{"compound": "CuBSeS", "space_group": "Cc", "system": "at 600 K", "method": "DFT-r2SCAN", "cutoff frequency for 50% of the phonon heat transport in 100 nm grains [cm-1]": 61, "cutoff frequency for 90% of the phonon heat transport in 100 nm grains [cm-1]": 214}
{"compound": "BaP3", "space_group": "C2/m", "system": "temp. 600 K", "method": "r2SCAN+rVV10", "median mean free path of heat-carrying phonons [nm]": 19, "median v_g of heat-carrying phonons [km/s]": 2.4, "median relaxation time τ of the heat carriers [ps]": 7.1}
{"compound": "CaMn(SO4)2", "space_group": "C2/m", "method": "r2SCAN+U", "remark": "has imaginary modes; without LO-TO splitting", "top zone-centre optical mode [cm-1]": 1242}
{"compound": "Na2Se2O7", "space_group": "P-1", "method": "DFT-r2SCAN", "static relative permittivity": 6.0}
{"compound": "HgCdS2", "space_group": "Pna21", "method": "r2SCAN and r2SCAN+rVV10", "ε_∞": 6.98, "lattice contribution to the permittivity ε_latt": 6.24, "real part of the refractive index": 2.64, "linear birefringence": 0.006, "sub-gap reflectivity R": 0.203, "optical polarizability [Å³ per formula unit]": 16.1}
{"compound": "molybdenum sulfide selenide", "space_group": "P-6m2", "method": "r2SCAN+rVV10", "pressure coefficient of the highest-frequency mode [cm-1/GPa]": 2.7, "−∂ln ν/∂ln V for the topmost phonon mode": 0.23, "minimum mode Grüneisen parameter for frequencies at or above 50 cm-1": 0.19, "B_0 [GPa]": 40}
{"compound": "Sm3AuO6", "space_group": "P-1", "method": "DFT-r2SCAN", "static relative permittivity": 17.0}
{"compound": "BaNb2O6", "space_group": "C2221", "system": "electrons", "method": "r2SCAN with spin–orbit coupling", "Seebeck coefficient at 600 K and a carrier concentration of 1e+18 cm⁻³ [μV/K]": -746, "Seebeck coefficient at 600 K and a carrier concentration of 1e+19 cm⁻³ [μV/K]": -548, "Seebeck coefficient at 600 K and a carrier concentration of 1e+20 cm⁻³ [μV/K]": -349, "Seebeck coefficient at 600 K and a carrier concentration of 1e+21 cm⁻³ [μV/K]": -149}
{"compound": "BaSiTe3", "space_group": "P-1", "method": "HSE06 with spin–orbit coupling", "Seebeck coefficient at zero doping and 900 K with 1/τ(E) ∝ DOS(E) [μV/K]": 265}
{"compound": "GaAl2As3", "space_group": "Cc", "system": "electrons", "method": "HSE06 with spin–orbit coupling", "Seebeck coefficient at 600 K and a carrier concentration of 1e+18 cm⁻³ [μV/K]": -569, "Seebeck coefficient at 600 K and a carrier concentration of 1e+19 cm⁻³ [μV/K]": -372, "Seebeck coefficient at 600 K and a carrier concentration of 1e+20 cm⁻³ [μV/K]": -188, "Seebeck coefficient at 600 K and a carrier concentration of 1e+21 cm⁻³ [μV/K]": -80}
{"compound": "As2SeS2", "space_group": "P21/c", "method": "r2SCAN with spin–orbit coupling", "remark": "The undoped crystal's own electrons and holes change the coefficient by 10 μV/K or more up to 10¹⁸ per cm³ at 900 K, and the second set's often at heavier doping and lower temperature too. Those values hang on the gap, and on giving electrons and holes the same relaxation time. r2SCAN usually makes a gap too narrow. HSE06 gives these bands a gap of 1.80 eV", "intrinsic Seebeck coefficient along the direction of highest electrical conductivity at 600 K [μV/K]": -696, "intrinsic Seebeck coefficient along the direction of highest electrical conductivity at 900 K [μV/K]": -513, "undoped Seebeck coefficient along the second-best conducting direction at 600 K [μV/K]": 103, "undoped Seebeck coefficient along the second-best conducting direction at 900 K [μV/K]": -59, "intrinsic thermopower along the third most conductive direction at 600 K [μV/K]": 57, "intrinsic thermopower along the third most conductive direction at 900 K [μV/K]": 6}
{"compound": "TlGe3TaO9", "space_group": "P-6c2", "method": "DFT-r2SCAN", "max. phonon frequency [cm-1]": 988, "average phonon frequency [cm-1]": 380, "equivalent Debye temperature for the first phonon frequency moment [K]": 730, "largest phonon DOS gap [cm-1]": 162, "E_ZPE [meV/atom]": 70.7, "c_v at 298 K [J/(g K)]": 0.344}
{"compound": "V2O2(CN2)", "space_group": "P-3m1", "method": "DFT-r2SCAN", "root-mean-square displacement of V along one axis at 0 K [Å]": 0.038, "root-mean-square displacement of C along one axis at 0 K [Å]": 0.056, "root-mean-square displacement of O along one axis at 0 K [Å]": 0.049, "root-mean-square displacement of N along one axis at 0 K [Å]": 0.061}
{"compound": "BaIrO5", "space_group": "P-1", "method": "DFT-r2SCAN", "remark": "without LO-TO splitting", "top zone-centre optical mode [cm-1]": 795}
{"compound": "CuAl2-type Ta2Ni", "method": "DFT-r2SCAN", "TCR at room temperature [% per K]": 0.36, "volume resistivity at 77 K [μΩ-cm]": 6.9, "current-weighted average electron MFP ⟨ℓ⟩ at room temperature [nm]": 3.1, "transport relaxation time τ_tr (Drude model, 300 K) [fs]": 7.7, "electronic thermal conductivity κ_e at room temperature estimated using the Wiedemann-Franz law [W/m-K]": 18, "ħω_p [eV]": 4.0}
{"compound": "Ag5PS4Cl2", "space_group": "Amm2", "system": "holes", "method": "HSE06 with spin–orbit coupling", "Seebeck coefficient at 900 K and a carrier concentration of 1e+18 cm⁻³ [μV/K]": 774, "Seebeck coefficient at 900 K and a carrier concentration of 1e+19 cm⁻³ [μV/K]": 576, "Seebeck coefficient at 900 K and a carrier concentration of 1e+20 cm⁻³ [μV/K]": 378, "Seebeck coefficient at 900 K and a carrier concentration of 1e+21 cm⁻³ [μV/K]": 188}